{"compound": "diamond-cubic Ge", "space_group": "Fd-3m", "system": "Zr on a lattice site, uncharged defect, zirconium relaxed away from the ideal site", "method": "hybrid DFT (HSE06)", "remark": "from a small supercell, whose images affect the defect strongly", "distance r(Zr–Ge) to the 3 nearest Ge atoms adjacent to Zr or to its site before relaxation [Å]": 2.57, "spring constant for stretching between zirconium and each of the 3 closest germanium atoms adjacent to it or to its initial position [eV/Å²]": 9.9, "interatomic distance between Zr and the 4th nearest of the germanium atoms neighboring it or its starting position [Å]": 2.92, "stretching constant k(Zr–Ge) for the 4th nearest Ge among atoms neighboring Zr or its starting site [eV/Å²]": 2.7, "length of the 5th to 7th shortest Zr···Ge contacts among Ge atoms neighboring Zr or its site before relaxation [Å]": 3.25, "Zr–Ge stretching force constant for the 5th to 7th nearest Ge among the neighbors of Zr and of its initial site [eV/Å²]": 0.7}